We ran ωB97X-D3(BJ) on gaseous GeH2(OH)2⁻ (doublet, anion of: dihydroxygermane) (remark: the ion is at best metastable) and found that its Ge Hirshfeld charge is 0.02 e, its algebraically smallest Hirshfeld (stockholder) charge on one hydrogen atom bound solely to the central germanium is -0.14 e, its highest net Hirshfeld charge among H atoms bonded only to the central Ge is -0.12 e, its Hirshfeld partial charge of each hydroxide ligand is -0.38 e, its Hirshfeld spin population on the Ge atom is 0.56 and its lowest net Hirshfeld spin on a single-atom hydrogen ligand of the germanium center is 0.01. We ran r²SCAN-D4//ωB97X-D3(BJ) on the gas-phase dissociative ionization e⁻ + SiMe(OH) → Si(OH)⁺ + CH3 + 2 e⁻ (remark: not checked against measurements) and found that its thermodynamic threshold (T = 0 K) is 9.74 eV. When the gas-phase formation of RhI(CO)2 and HCl from RhCl(CO)2 and HI by protonolysis is calculated with PW6B95-D3(BJ)//ωB97X-D3(BJ) (remark: the same calculation in ωB97M-V missed its lab check on transition metals' reaction enthalpies), the molar reaction enthalpy ΔrH at T = 298 K is -31.6 kJ mol⁻¹. We ran transition-state theory on ωB97M-V//r²SCAN+rVV10 on the reaction O-H* + MoO2Cl2 → O-MoO2Cl* + HCl at a full inhibitor layer of acetylacetone (enol) (bound by Hacac + OH* → C5H7O2* + H2O; 3.3 per nm²), less one molecule per cell, on amorphous HfO2 with 6.7 OH per nm² (1.19 nm² cell, gas at 10 Pa) (remark: not checked against measurements; from a constrained structure, not a true saddle; one patch of a glass that a learned potential made; the products lie above the transition state; with estimated vibrations) and found that its log10 of the site-normalized net reaction rate in s⁻¹ at 250 °C, with competing channels neglected is 4.2, its log10 of the site-normalized net reaction rate in s⁻¹ at 400 °C, with competing channels neglected is 4.0 and its log10 of the site-normalized net reaction rate in s⁻¹ at 550 °C, with competing channels neglected is 3.6. When LiIrGa2 intermetallic (Fm-3m, #225) (grain-boundary-free, perfectly rough surfaces (p = 0), orientationally averaged) is calculated with PBEsol + a Boltzmann size-effect model (remark: not checked against measurements; its bulk resistivity comes from a calculation that missed its lab check), the thin-film resistivity at 295 K and 5 nm thickness is 24.6 μΩ·cm, the thin-film resistivity at 295 K and 10 nm thickness is 20.5 μΩ·cm, the thin-film resistivity at 295 K and 20 nm thickness is 18.5 μΩ·cm and the thin-film resistivity at 295 K and 50 nm thickness is 17.4 μΩ·cm. When the aqueous cleavage of the Si-N bond of Si(NH2)3-N(SiH3)2 (a cluster model of silicon nitride) by H2O2 (keeping its O-O bond) (3 further explicit waters, etchant at 1 mol/L) is calculated with ωB97M-V/SMD//B3LYP-D4 (remark: this method missed its lab check), the electronic energy of the entrance-channel complex relative to the separated-reactant asymptote is -42.9 kJ mol⁻¹ and the electronic energy of the product complex relative to the isolated reactants is -90.1 kJ mol⁻¹. When the reaction Ti-O + H2O → Ti-OH + H-O of one molecule with one Ti-O bond in amorphous-phase SrTiO3 (at one 1.8 Å bond between the attacked Ti (bonded to 5 O) and the leaving O (bonded to 1 Ti and 3 Sr, at 94°, 105° and 156° to the bond), selected for its low transition state) is calculated with PBE0-D3(BJ) on r²SCAN+rVV10 geometries (remark: a learned potential made the glass; the molecule splits at another bond first; the attacked bond doesn't fully break), the calculated Eg(Γ) of the product cell is 5.52 eV. We ran transition-state theory on r²SCAN+rVV10 on tricarbonyl(2,3-dimethylbutadiene)ruthenium adsorbed on SiOCH, modeled as methylated amorphous SiO2 with 2.8 Si-CH3 and 1.4 OH per nm² (in-plane cell area 1.45 nm²) (remark: not checked against measurements; one patch of a glass that a learned potential made; the slab may have a lower form) and found that its log10 of the molecular desorption rate constant in s⁻¹ at 150 °C is 11.8.